First-principles data

rev-vdW-DF2 gives the Mo-Co-Al compound Mo<sub>3</sub>Co<sub>3</sub>Al<sub>2</sub> (space group R32) (at 12 GPa) a calculated band gap of 0.00 eV.